Simulation summary

Q: What does HSE06 give for VPbO2 (R-3m) ([11-20] axis strained uniaxially by +1%)?
A: The atomic volume is 14.3 Å^3/atom.

Task: estimate the PBEsol result for BiTaS4 (I41/a) (remark: doubtful).
Answer: average electronic part of the relative permittivity 15.04 and n_avg (long-wavelength limit, mean over directions) 3.878

Q: What does PBEsol give for BaScAgSe3 (Cmcm) (remark: doubtful)?
A: The average electronic part of the relative permittivity is 8.952 and the n_avg (long-wavelength limit, mean over directions) is 2.992.

Q: What does HSE06 give for NbTaC2 (R-3m)?
A: The electronic density of states near the Fermi level (within about 0.2 eV) is 0.273 states/eV per atom and the ⟨v_F⟩ is 8.870 10⁵ m/s.

Task: estimate the r2SCAN result for In2Al3As3Bi2 (Imm2).
Answer: density 5.556 g cm⁻³, mean NN distance 2.599 Å, lattice parameter a 4.308 Å, unit-cell edge length b 4.309 Å, unit cell dimension c 30.70 Å and Bi-site bond length averaged over the 4 nearest neighbours 2.774 Å

Q: What does LAK give for Ta2TiNb3 (R-3m) (remark: doubtful: it includes the strain energy of another functional's geometry)?
A: The E_form is 0.17 eV per atom.

Task: estimate the LDA result for CdSiN2 (R-3m).
Answer: atomic volume 14.6 Å^3/atom

Q: What does N12 give for Cs2NaLuI6 (Fm-3m)?
A: The isotropic Poisson ratio (VRH) is 0.278, the polycrystalline longitudinal sound velocity is 2.144 km/s, the aggregate shear-wave velocity V_S is 1.188 km/s and the Debye temperature from elastic wave velocities is 110.7 K.

Task: estimate the r2SCAN result for Pd3NaAg2O6 (P2/m).
Answer: electronic density of states near the Fermi level (within about 0.4 eV) 0.395 states/eV per atom

Task: estimate the SG4 result for CaAl2ZrO6 (R3) (remark: doubtful).
Answer: electron band mass 2.04 m_0

Q: What does B3LYP+SOC give for CaN6 (Fddd) (with the lattice vectors of SrN6)?
A: The calculated minimum vertical band gap is 4.917 eV.

Q: What does HISS give for TaPt2S3Te2Se (Cm)?
A: The electronic density of states near the Fermi level (within about 0.4 eV) is 0.299 states/eV per atom.

Task: estimate the PBEsol result for CaRuCoAs2 (I-4m2) (remark: without LO-TO splitting).
Answer: ω_max(Γ) 302 cm⁻¹

Q: What does r²SCAN+rVV10 give for Na3MnH6 (R-3) (-2.4% biaxial strain in the (11-20) plane)?
A: The atomic volume is 10.1 Å^3/atom.

Q: What does r2SCAN give for NaBaTa2O6 (P4/mmm)?
A: The density is 7.879 g cm⁻³, the mean NN distance is 2.178 Å, the lattice parameter a is 5.685 Å, the unit cell dimension c is 4.032 Å and the Ta-site bond length averaged over the 6 nearest neighbours is 2.012 Å.

Task: estimate the r2SCAN result for LiMoOsAl (F-43m).
Answer: calculated VBM–CBM gap 0.00 eV